We ran DFT-HSE06 on an interstitial Mo atom in AlN (neutral) (remark: from a small supercell, whose images affect the defect strongly) and found that its distance from Mo to each of its 4th through 6th closest Al neighbors is 2.43 Å and its Mo–Al stretching force constant for the 4th to 6th nearest Al atoms is 7.0 eV/Å².